First-principles data

DFT-PBEsol run on TiMoN2 [P-6m2, No. 187], (11-20) surface, 7.1-Å-thick slab finished: density of states within about 0.2 eV of the Fermi level = 0.655 states/eV per atom
DFT-r2SCAN run on TiTaC2 [R-3m, No. 166], (11-20) surface, 9.3-Å-thick slab finished: density of states within about 0.2 eV of the Fermi level = 0.362 states/eV per atom